Calculated properties

DFT (PBEsol) run on Al2 Ga2 N3 P1 in P3m1 finished: density of states N(E) averaged over approximately E_F ± 0.2 eV = 0.090 states/eV per atom, Voigt–Reuss–Hill shear modulus = 76.54 GPa, polycrystalline Young's modulus (Hill) = 195.9 GPa, elastic constant C11 = 255.8 GPa, elastic constant C12 = 92.90 GPa, elastic constant C13 = 88.24 GPa
DFT (PBEsol) run on Al4 As1 N1 P2 in Pmm2, uniaxial [001] strain of -1% (remark: doubtful) finished: orientationally averaged electronic relative permittivity ε_r,∞ = 9.206, zero-frequency electronic refractive index (directional average) = 3.034
DD-PBE0 run on CdTa2O6 in Imm2, on the lattice of ZnTa2O6 finished: calculated energy band gap = 4.71 eV
vdW-DF2 run on Al2 Si1 in P4/nmm finished: volume per atom = 18.1 Å³ per atom